{"formula": "Y₃Rh₂Ag", "sg": "#123", "case": "under biaxial strain of -0.75% in the (001) plane", "xc": "HSE06", "energy difference ΔE with respect to the unstrained lattice [meV/atom]": 1.467, "average in-plane stress (tensile positive) [GPa]": -1.314}
{"formula": "Sr₃Ti₂SnO₉", "sg": "#164", "case": "under uniaxial strain of -2.4% in the [112̄0] direction", "xc": "r²SCAN+rVV10", "energy difference ΔE with respect to the unstrained lattice [meV/atom]": 6.436, "applied uniaxial stress (σ > 0 for tension) [GPa]": -7.016}
{"formula": "Sn₃Si₇", "sg": "#119", "case": "under biaxial strain of -1.5% in the (001) plane", "xc": "SevenNet-0 (machine-learned potential)", "remark": "doubtful: it relaxed to a cell whose proportions differ from the given one's by over 8%", "energy difference ΔE with respect to the unstrained lattice [meV/atom]": 2.640, "average in-plane stress (tensile positive) [GPa]": -1.179}
{"formula": "Sr₂Bi₂O₇", "sg": "#74", "case": "(010)-plane biaxial strain: +1%, cell clamped out of plane", "xc": "PBEsol", "energy difference ΔE with respect to the unstrained lattice [meV/atom]": 2.397, "average in-plane stress (tensile positive) [GPa]": 2.494}